Calculated properties

1. orthorhombic Y3In5 (Cmcm, no. 63), r²SCAN geometry, b < a < c setting: LAK + Boltzmann transport with a constant mean free path (remark: not checked against measurements) transverse Lorentz-force magnetoresistance Δρ/ρ (mean over three axes, B × MFP = 100 T nm) 4.1 %, transverse Lorentz-force magnetoresistance Δρ/ρ (mean over three axes, B × MFP = 1000 T nm) 74 %, orbital Δρ_∥/ρ_0 averaged over three axes at Bℓ = 100 T·nm 1.8 %, orbital Δρ_∥/ρ_0 averaged over three axes at Bℓ = 1000 T·nm 20 %
2. the gas-phase dissociative electron attachment e⁻ + Si(NCO)2 → Si(NCO)⁻ + NCO: PBE0-D3(BJ)//ωB97X-D3(BJ) (remark: not checked against measurements) minimum energy thermochemically required for the reaction at 0 K 3.32 eV
3. I41/amd TiO2 (anatase) as a freestanding (100) slab 9 cation layers thick, clean slab: r2SCAN+rVV10 (remark: not checked against measurements) average surface M–O_2c bond length 1.83 Å, average net atomic charge (Bader) of surface oxygen with 2 cation neighbors -1.03 e, average surface M–O_3c bond length 2.00 Å, average net atomic charge (Bader) of surface oxygen with 3 cation neighbors -1.25 e
4. reaction Rh(CH2CHCHCH2)(Cp)* + O* → Rh(CH2CHCHCH2)* + cyclo[CH(O)CHCHCHCH]* on Rh(111): RPBE//rev-vdW-DF2 (remark: a lower path, on which other bonds change too, may exist; only an estimate, as no saddle converged) activation energy relative to the separately adsorbed reactants 1.60 eV
5. SrTiO3 (perovskite, 4 f.u. cell, 1 Hf in place of Ti), coherently strained (001) film, biaxial ε_∥ = 0%, P1 symmetry: r2SCAN+rVV10 (remark: not checked against measurements; for one orientation of the dopants) largest oxygen shift from the ideal position 0.35 Å
6. gaseous SeMe(NCO)⁺, doublet, cation of: (isocyanato)(methyl)selenium: ωB97X-D3(BJ) ZPVE 1.389 eV, lowest harmonic wavenumber ν̃_min 96 cm-1, highest vibrational frequency in the harmonic approximation 3194 cm-1
7. IrF* on O-precovered Ir(211), 11.0 O nm⁻², surface cell area 1.09 nm²: RPBE//rev-vdW-DF2 (remark: the same calculation in rev-vdW-DF2 missed its lab check on clean surfaces; the layer rearranges into a higher form than its reference, and a lower one may exist; the search may have missed a lower arrangement of the layer) formation energy referenced to solid Ir and gas-phase HF and H2 1.69 eV, change in adsorption energy relative to the clean surface (positive = weaker binding) 1.85 eV
8. the gas-phase dissociation IrCp(CO)(OH2)⁺ → IrCp(OH2) + CO⁺: ωB97M-V//ωB97X-D3(BJ) (remark: not checked against measurements; a ground state's spin is unsure) ΔE_diss(0 K) 10.74 eV
9. gaseous RhO3⁺, triplet, cation of: rhodium trioxide: ωB97X-D3(BJ) (remark: a ground state's spin is unsure) vibrational wavenumber in the harmonic approximation (mode 1 out of 6, lowest first) 206 cm-1, vibrational wavenumber in the harmonic approximation (mode 2 out of 6, lowest first) 232 cm-1, vibrational wavenumber in the harmonic approximation (mode 3 out of 6, lowest first) 265 cm-1, vibrational wavenumber in the harmonic approximation (mode 4 out of 6, lowest first) 664 cm-1, vibrational wavenumber in the harmonic approximation (mode 5 out of 6, lowest first) 727 cm-1, vibrational wavenumber in the harmonic approximation (mode 6 out of 6, lowest first) 782 cm-1
10. cubic RuSi (Pm-3m, no. 221), jump of one host Si atom into a neighboring Si vacancy, hop length 2.91 Å, hop vector (1, 0, 0) in units of the lattice vectors a, b, c: LAK + a wind-force scattering model (remark: the same calculation in r2SCAN missed its lab check; the calculated sign isn't robust; its sign is often wrong in transition metals) electromigration wind-force coefficient K, Z*_wind × ρ, with j parallel to the jump vector (negative = force in the direction of electron flow) -10 μΩ·cm
11. gaseous WCl3Br, name: bromotrichlorotungsten: binary-encounter-Bethe (BEB) theory on Hartree-Fock orbitals with an ωB97M-V threshold (remark: not checked against measurements; Hartree-Fock's electronic state may differ from DFT's) Maxwellian electron-impact ionization rate coefficient at T_e = 2 eV 4.5e-16 m³/s, Maxwellian electron-impact ionization rate coefficient at T_e = 3 eV 3.4e-15 m³/s, Maxwellian electron-impact ionization rate coefficient at T_e = 5 eV 2.3e-14 m³/s, Maxwellian electron-impact ionization rate coefficient at T_e = 10 eV 1.2e-13 m³/s
12. reaction NH3* → NH2* + H* on Ru(0001) precovered with 1.3 dmbd per nm², 1.59 nm² cell, dmbd: 2,3-dimethylbutadiene: harmonic transition-state theory on r2SCAN+rVV10//rev-vdW-DF2 (remark: the same calculation in rev-vdW-DF2 missed its lab check on clean surfaces' barriers; any barrier to entering the layer is left out) decadic logarithm of the reactive sticking coefficient at 300 °C in the absence of blocking by the layer -2.7